A surface Rh atom (bonded to H and 9 Rh, and to C and B of the adsorbate; 0.1 Å above the adsorbate-free surface's top heavy atom; one of 3 alike) beside intact adsorbed BMe3 on clean Rh(111) (coverage 1.01 per nm²) was studied in PBEsol ΔSCF on r²SCAN+rVV10 geometries (remark: its lab check passed, but had no case like this), where its rhodium 3d5/2 electron binding energy below the Fermi level after calibration against a single experimental peak equals 307.01 eV and its EB(Rh 3d5/2) − EB(substrate Rh 3d5/2) equals -0.21 eV.